Simulation summary

* W/Al(111) (single adatom): r2SCAN+rVV10 (remark: functionals disagree on its spin) minimum adatom–Al distance at the TS of the lowest-barrier hop 2.40 Å, adatom height at the transition state of the easiest hop, relative to the clean surface's outermost atom 1.59 Å, abs(m$_{s}$) of the adatom from Hirshfeld partitioning, saddle point of the lowest-barrier hop 1.98 μB